DFT results

DFT (r2SCAN) run on ScRu6Ga5 [Cmmm] finished: d ln μ/d ln V of the magnetic moment μ = 8.12, bulk modulus = 205 GPa
DFT (r2SCAN) run on PtDyP [P6̄m2, no. 187] finished: mean net atomic charge of Dy from Bader analysis = 1.79 e, mean net atomic charge of Pt from Bader analysis = -1.11 e, mean net atomic charge of P from Bader analysis = -0.68 e